Formula & Symmetry & System & Theory & Result \\
\hline
tetragonal TiTa$_{4}$Fe$_{5}$ & No. 123 & - & r²SCAN+SOC & MAE density 0.039 MJ/m³; magnetic anisotropy energy (MAE) 0.0069 meV per magnetic atom \\
orthorhombic Mg$_{3}$Pd$_{3}$Au$_{2}$ & No. 47 & 197Au Mössbauer spectrum & DFT (r2SCAN) & Au Mössbauer ΔE$_{Q}$ 1.50 mm/s; Au-site V$_{zz}$ 12.6 ×10²¹ V/m²; (V$_{xx}$ − V$_{yy}$)/V$_{zz}$ at the Au site 0.89 \\
orthorhombic VCoSi & No. 62 & - & DFT (r2SCAN) & computed energy band gap 0.1 eV \\
orthorhombic ZnV$_{2}$O$_{6}$ (zinc metavanadate) & No. 60 & - & DFT (r2SCAN) & e⁻ polaron eff. mass 11 m_e \\